Calculated properties

1. wurtzite-type AlN with lanthanum substituted on 4.17% of the cation sites, stress-free, Al<sub>46</sub>La<sub>2</sub>N<sub>48</sub> SQS supercell, one configuration: DFT (LDA) (remark: the same calculation in r2SCAN+rVV10 missed its lab check) optical permittivity perpendicular to c 4.74, optical permittivity along c 4.93
2. monoclinic HfO<sub>2</sub>(-111) ALD starting surface with 2.3 terminal hydroxyls and 2.3 bridging hydroxyls (OH) per nm², reaction O-H* + Ir(acac)3 → O-Ir(acac)2* + Hacac (first ligand exchange), surface cell area 1.31 nm²: r2SCAN+rVV10 (remark: not checked against measurements; a structure isn't fully relaxed) reaction energy (from the separated reactants to the separated products) 0.86 eV, reaction energy (from the separated reactants to the separated products, at the best site found) -1.08 eV, reaction energy (from the separated reactants to the adsorbed products, before desorption) -1.13 eV
3. quartz (silicon dioxide) (P3<sub>2</sub>21), N<sub>O</sub>–C<sub>O</sub> center, q = 0, S = 1/2, approximately C1 symmetry: DFT-HSE06 net spin on all the C atoms 0.67 electrons, net spin on all the N atoms 0.17 electrons, net spin on all the O atoms 0.09 electrons, net spin on all the Si atoms 0.07 electrons
4. an isolated pair of neutral Na and P atoms, lowest electronic state found, head-on collision, by centre-of-mass energy: scalar-relativistic MP2 (remark: not checked against measurements) distance of closest approach (at 1000 eV) 0.363 Å, distance of closest approach (at 3000 eV) 0.2232 Å
5. dipolar dissociation (DD) channel e⁻ + IrHF → F⁻ + [IrH]⁺ + e⁻ (gas phase): B2GP-PLYP-D3(BJ)//ωB97X-D3(BJ) (remark: not checked against measurements; a ground state's spin is unsure) thermochemical threshold energy at 0 K 9.33 eV
6. bixbyite indium sesquioxide, point defect Li<sub>In</sub>, In site, CN = 6 (O), d<sub>avg</sub> = 2.19 Å, M = 1 μB (q = +1), 0 μB (q = 0): DFT-r2SCAN (remark: the same atoms are lower as another defect; the host also self-traps holes; from an extrapolated curve; such barriers missed their lab check, and real ones can be far lower) classical capture barrier from the configuration-coordinate curves (hole capture at charge 0) 0.03 eV, Marcus capture barrier (hole capture at charge 0) 0.06 eV
7. clean surface of InGaZnO<sub>4</sub> in the amorphous phase, surface O atom (bonded to Ga and Zn, and to Al of the adsorbate; 1.1 Å below the adsorbate-free surface's top heavy atom) beside reacted AlEt3 (split into C4H10Al (on O) and C2H5 (on Ga)), areal coverage of 0.86 per square nanometer: r2SCAN ΔSCF on r2SCAN+rVV10 geometries (remark: its lab check passed, but had no case like this; one small patch, and a learned potential made the glass; other products may be lower) core-level O 1s binding energy (from the vacuum level of the adsorbate-free surface, calibrated to one measured line) 535.92 eV, core-level O 1s binding-energy shift (relative to the substrate's own line) -0.12 eV, initial-state part of the O 1s shift (relative to the substrate's own line) -0.57 eV, final-state (screening) part of the O 1s shift (relative to the substrate's own line) 0.45 eV
8. amorphous phase of In-Ga-Zn-O with 3:1:2 cation stoichiometry, O atom (bonded to 2 In and 1 Ga at 1.95 to 2.10 Å), no defects, quench #1: r2SCAN with semicore states (remark: such values missed their lab check; a learned potential made the glass) quadrupole coupling C_Q of ¹⁷O 4.83 MHz
9. beta-Si3N4 (P63/m), Sn on Si's site, charge -2, Sn relaxed off the site, like an interstitial beside a vacancy, no free-carrier scattering, averaged over directions: r2SCAN + T-matrix and Boltzmann transport (remark: this method missed its lab check on dopants that give free carriers; the defect's scattering is probably a little low; this method makes the pure crystal's conductivity far too high; a defect's relative effect may be much too large) threshold defect concentration (lowering the lattice thermal conductivity at 300 K by 10%) 2.4e+18 cm⁻³, threshold defect concentration (lowering the lattice thermal conductivity at 300 K by 50%) 3.4e+19 cm⁻³
10. reaction of gaseous TaF<sub>5</sub> with 13/4 Si<sub>3</sub>H<sub>8</sub>(g) to give solid TaSi<sub>2</sub>, 5/4 SiF<sub>4</sub>(g) and 13/2 SiH<sub>4</sub>(g): RPBE//rev-vdW-DF2 (remark: this method missed its lab check, putting depositions too far uphill) electronic reaction energy -2.54 eV, reaction free energy with each gas at 1 bar (200 °C) -3.86 eV, reaction free energy with each gas at 1 bar (300 °C) -4.11 eV, reaction free energy with each gas at 1 bar (400 °C) -4.34 eV
11. hydroxylated monoclinic ZrO2(-111), with 4.5 bridging OH per nm², etch step HBr(g) → Br (on 1 Zr) + H (on 1 O) (HBr splitting its H-Br bond, starting over Zr and O), 1.33 nm² cell: r2SCAN+rVV10 (remark: not checked against measurements) reaction energy (from the separated reactants to the product) -1.69 eV
12. amorphous phase of In-Ga-Zn-O with 5:1:3 cation stoichiometry, O atom (bonded to 2 In and 2 Zn; 2.96 Å from the defect) at an O vacancy (charge 0; the missing O was bonded to 1 Ga and 2 Zn; nearest metals Ga at 1.6 Å, Zn at 1.7 Å, Zn at 1.7 Å, Zn at 3.0 Å and Zn at 3.2 Å): HSE06 on r2SCAN geometries (remark: such values missed their lab check; a learned potential made the glass) quadrupole coupling C_Q of ¹⁷O 1.86 MHz
13. free-standing rock-salt (Fm-3m) ZnO(100) slab with 5 cation layers, uncovered surfaces: HSE06 on r2SCAN+rVV10 geometries (remark: this method missed its lab check; the k-mesh can miss a band edge) ionisation energy (from the bulk band edge, mean of both faces) 5.93 eV
14. a free-standing (101) film of 6 cation layers cut from tetragonal (P42/nmc) Hf0.5Zr0.5O2, indexed on a 3.6 × 3.6 × 5.2 Å cell, Hf and Zr in alternate planes, bare, doped with 2 Y for Hf and 1 O vacancy per 45 Å² cell, dopants in the outermost cation layer: r2SCAN+rVV10 (remark: not checked against measurements; the doped film is only metastable) mean effective coordination number of Y 6.5, mean bond length of Y 2.340 Å, mean Bader charge of Y 2.26 e, shortest distance from Y to Y 3.52 Å, shortest distance from Y to O vacancy 4.05 Å, mean change in the bond vectors far from the dopants 0.02 Å
15. wurtzite-type GaN with scandium substituted on 16.7% of the cation sites, (0001) film, equibiaxial strain 0%, one SQS realization (Ga<sub>40</sub>Sc<sub>8</sub>N<sub>48</sub>), single polarization domain: DFT-PBEsol (remark: not checked against measurements) elastic constant C11 301 GPa, elastic constant C12 133 GPa, elastic constant C13 110 GPa, elastic constant C33 294 GPa, elastic constant C44 79 GPa
16. amorphous In-Ga-Zn oxide (In:Ga:Zn = 1:2:1), O atom (bonded to 1 In, 2 Ga and 1 Zn at 1.85 to 2.24 Å) (the higher in coupling of 2 such), defect-free, quenched sample 1: HSE06 on r2SCAN geometries (remark: such values missed their lab check; a learned potential made the glass; the sign means little, as η is near 1) quadrupole coupling C_Q of ¹⁷O 2.91 MHz
17. Ti2GeC MAX phase (P63/mmc), r2SCAN structure: r2SCAN + SOC + Boltzmann transport with a constant mean free path (remark: the same calculation in r2SCAN missed its lab check) apparent carrier density from the size of the mean Hall coefficient at 295 K 3.60 ×10²² cm⁻³, Hall mobility at 295 K per nm of mean free path 1.36 cm²/(V s)
18. the aqueous cleavage of the Si-N bond of Si(OH)3-N(SiH3)2 (a cluster model of silicon nitride) by HF with H3PO4, 3 further explicit waters, etchant at 1 mol/L, its parts already together, associative path: PBE0-D3(BJ)/SMD//B3LYP-D4 (remark: this method missed its lab check) Gibbs energy of the third intermediate relative to the separated reactants (adduct, 25 °C) 35.4 kJ/mol, Gibbs energy of the fourth transition state relative to the separated reactants (H transfer, 25 °C) 41.7 kJ/mol, Gibbs energy of the fourth intermediate relative to the separated reactants (adduct, 25 °C) 9.0 kJ/mol, Gibbs energy of the fifth transition state relative to the separated reactants (Si-N breaks, 25 °C) 11.6 kJ/mol, Gibbs energy of the product complex relative to the separated reactants (25 °C) -34.7 kJ/mol
19. rhombohedral antimony tritelluride (R-3m), point defect P<sub>Te</sub>, substitutional on Wyckoff letter c (multiplicity 6), antimony coordination number 3, mean neighbour distance 3.00 Å: r2SCAN+rVV10 with HSE06 band edges (remark: this method missed its lab check) highest stable charge 0.00 e, lowest stable charge -1 e
20. Si(110) with a monolayer of H (one on each outermost Si atom), etch step (*Si)(*SiH)2SiF + HF(g) + HF(g) → (*Si)(*SiH)SiF2 + *SiH2 + HF(g) (HF breaking the Si-Si chain bond, with a second HF as the proton's relay), 1.25 nm² supercell: HSE06-D3(BJ)//r2SCAN+rVV10 with a ωB97M-V cluster correction (remark: r2SCAN+rVV10 missed its lab check on barriers; a lower path may exist) activation barrier (from the adsorbed state) 2.40 eV, transition-state energy (relative to the separated reactants) 1.76 eV, reverse barrier (from the adsorbed products) 2.43 eV
21. a 6-atom Al cluster on Ti(0001), unreacted with the surface: r2SCAN+rVV10 (remark: this method missed its lab check; a larger cell may hold a lower, longer shape; rests on an intact structure that is metastable against reacting with the surface; the slab's magnetism may be an artefact) energy of the heaped or upright form less the flat-lying form 0.27 eV
22. gaseous AlMe2Ph, name: dimethyl(phenyl)aluminium: binary-encounter-Bethe (BEB) theory on Hartree-Fock orbitals with an ωB97M-V threshold (remark: not checked against measurements) peak total electron-impact ionization cross section 21.6 Å², electron energy at the peak of the ionization cross section 70 eV
23. cyclopentadiene (C5H6) on the mixed Si/Ti termination of Ti<sub>5</sub>Si<sub>3</sub>(0001): detailed balance with unit sticking on rev-vdW-DF2 (remark: this method missed its lab check on binding energies; the program warned about an electronic state) log10 of the desorption rate constant in s⁻¹ (200 °C) -5.9, log10 of the desorption rate constant in s⁻¹ (300 °C) -1.8, log10 of the desorption rate constant in s⁻¹ (400 °C) 1.1
24. the aqueous equilibrium [Ni(SO4)(H2O)5] + SO4²⁻ ⇌ [Ni(SO4)2(H2O)4]²⁻ + H2O, ligand, in any protonation state: sulfate: ωB97M-V/C-PCM//B3LYP-D4 with no outer waters (remark: the same calculation in ωB97M-V/SMD missed its lab check) log10 of the binding constant at 25 °C 11.7
25. Si<sub>30</sub>C<sub>10</sub>O<sub>55</sub>H<sub>30</sub> model of organosilicate glass (SiCOH) with a methyl-to-silicon ratio of 1:3, one Cl2 molecule, at the bottleneck of one cell, in a ring of 13 Si and 13 O atoms, centered 1.66 Å from the nearest atom of the unperturbed glass, shortest contact Cl–H 2.61 Å: transition-state theory on r2SCAN+rVV10 (remark: not checked against measurements; the glass is a bond-switching model; a lower path may be missing; uncertain by an order of magnitude or more; a real film may be far more permeable) log10 of the permeability in mol/(m s Pa) (that cell's, dilute gas, 200 °C) -23.0, log10 of the permeability in mol/(m s Pa) (that cell's, dilute gas, 400 °C) -20.7
26. gas-phase dissociative ionization e⁻ + TeH(SMe) → TeH⁺ + SMe + 2 e⁻: ωB97M-V//ωB97X-D3(BJ) (remark: not checked against measurements) thermochemical threshold energy at 0 K 11.07 eV
27. an extra Na atom in hydrogenated amorphous carbon (a-C:H) with 36% H, Fermi level at mid-gap: DFT-r2SCAN (remark: not checked against measurements; the glass is a bond-switching model) most stable charge state 1 e
28. gaseous CH3NHC(CH3)CHCO: ωB97M-V//ωB97X-D3(BJ) (remark: not checked against measurements; a ground state's spin is unsure) adiabatic electron affinity 0.08 eV
29. LaRhSn (P-62m), r2SCAN structure: DFT-r2SCAN product ρλ of resistivity and mean free path (constant mean free path, along a) 22.2 ×10⁻¹⁶ Ω m², product ρλ of resistivity and mean free path (constant mean free path, along c) 17.6 ×10⁻¹⁶ Ω m², product ρλ of resistivity and mean free path (constant mean free path, from the conductivity's mean over directions) 20.4 ×10⁻¹⁶ Ω m²
30. single C-for-Si substitution 3.4 Å under the mixed Si–Ti termination of TiSi(210), axes b < c < a: rev-vdW-DF2 (remark: this method missed its lab check on pure metals) substitution energy (C taken from gaseous CH4 minus 2 H2, Si returned to solid Si) 2.60 eV, segregation energy (from the like site 5.0 Å deep, negative if this site is favored) -0.22 eV
31. PF<sub>3</sub>* on Si-terminated tetragonal MoSi<sub>2</sub>(112) precovered with 15.7 Si*/nm², 1.65 nm² surface supercell: rev-vdW-DF2 (remark: the search may have missed a lower arrangement of the layer; the layer is metastable) shortest bond from adsorbate P to surface Si 2.33 Å, longest F-P bond length within the adsorbate 1.71 Å
32. bare TiN(100), reaction C5H7O2* + H2O → Hacac + OH* at a full inhibitor layer of acetylacetone (enol) (bound by Hacac → C5H7O2* + ½ H2; 3.4 per nm²), 1.78 nm² cell: optB88-vdW//r2SCAN+rVV10 (remark: r2SCAN+rVV10 missed its lab check on layers' densities and losses) reaction energy (from the separated reactants to the adsorbed products) -0.20 eV, reaction energy (from the separated reactants to the separated products) 0.96 eV, desorption energy of the gaseous product 1.17 eV